DFT results

formula  symmetry  system  functional  unit-cell parameter a [Å]  unit-cell parameter b [Å]  length of lattice vector c [Å]  average nearest-neighbor distance at the 12-coordinate dopant site [Å]  per-atom volume change ΔV/V0 [%]
Pd2 Pt1 Ru3 Si3  Pm, no. 6  Zn dopant on a Pt site (ZnPt), on 1 of 4 sublattice sites  DFT-r2SCAN  6.147  3.737  6.076  2.666  -0.323